Calculated properties

Within r2SCAN, Mn substituting for Ga in GaN (P42/mnm) (1 in 16) is found to have a theoretical energy gap between occupied and unoccupied states of 0.373 eV.

Within B3LYP, Pt substituting for Au (site 1 of 3) in ScAu3O6 (P-1) (1 in 9) is found to have a theoretical energy gap between occupied and unoccupied states of 1.771 eV, a net spin magnetisation per cell of 1 μ_B and a largest local spin magnetic moment μ_spin of 0.449 μ_B.

Within HSE06+D3(BJ), a neutral vacancy on the Pt sublattice (site 2 of 3) in TiPt3SSe7 (Cm) (periodic cell with 24 atoms) is found to have a theoretical energy gap between occupied and unoccupied states of 0.000 eV.

Within rev-vdW-DF2, a neutral As antisite on the Sb site (site 3 of 3) in ordered In0.25Ga0.75As0.25Sb0.75 (Pmm2) (periodic cell with 32 atoms) is found to have a theoretical energy gap between occupied and unoccupied states of 0.000 eV.

A neutral Hf interstitial in HfSn3S6Se2 (Pm) (24-atom cell) was studied in r2SCAN, where its theoretical energy gap between occupied and unoccupied states equals 0.000 eV.

Within HSE06, Ba incorporated on the La sublattice in orthorhombic perovskite LaGaO3 (1 in every 8 substituted) (remark: doubtful: the run may have ended in a false, metastable or unconverged electronic or spin state) is found to have a theoretical energy gap between occupied and unoccupied states of 0.000 eV and a largest local spin magnetic moment μ_spin of 0.092 μ_B.

A neutral Hg vacancy (site 1 of 3) in Hg5O4Cl2 (Ibam) (44-atom cell) was studied in PBE0-1/3, where its theoretical energy gap between occupied and unoccupied states equals 1.727 eV, its net spin magnetisation per cell equals 2 μ_B and its largest local spin magnetic moment μ_spin equals 0.787 μ_B.

Pb substituting for Al in delafossite CuAlO2 (R-3m) (1 in 13) was studied in DD-RSH-CAM, where its theoretical energy gap between occupied and unoccupied states equals 1.892 eV, its net spin magnetisation per cell equals 1 μ_B and its largest local spin magnetic moment μ_spin equals 0.214 μ_B.

Sb substituting for S (site 2 of 3) in Zr2S3Te (C2/m) (1 in 18) was studied in HSE06+D3(BJ), where its theoretical energy gap between occupied and unoccupied states equals 0.000 eV.

Within r2SCAN, a neutral As vacancy (site 1 of 2) in Ga3PAsSb (P3m1) (36-atom cell) is found to have a theoretical energy gap between occupied and unoccupied states of 0.000 eV.

Within mTASK, a neutral vacancy on the As sublattice (site 2 of 4) in B5SbAs4 (R3m) (periodic cell with 30 atoms) (remark: doubtful: the moment doesn't fit the electron count, so bands are partly filled on this k-mesh) is found to have a theoretical energy gap between occupied and unoccupied states of 0.000 eV.

rock-salt InN was studied in PBEsol, where its theoretical energy gap between occupied and unoccupied states equals 0.000 eV.

Within r2SCAN, Si incorporated on the In sublattice (site 8 of 8) in ordered InP0.125As0.375Sb0.5 (Pmm2) (1 in every 16 substituted) is found to have a theoretical energy gap between occupied and unoccupied states of 0.000 eV.

A neutral Al antisite on the Sb site in ordered Ga0.5Al0.5P0.75Sb0.25 (P3m1) (periodic cell with 32 atoms) was studied in HSE06, where its theoretical energy gap between occupied and unoccupied states equals 0.000 eV.

Sb incorporated on the Ge sublattice in AgCuHgGeTe4 (I-4) (1 in every 4 substituted) was studied in HSE06, where its theoretical energy gap between occupied and unoccupied states equals 0.000 eV.

Mg2Hg3Zn2SbTe6 (P1) (middle impurity pair) was studied in PBEsol, where its theoretical energy gap between occupied and unoccupied states equals 0.000 eV.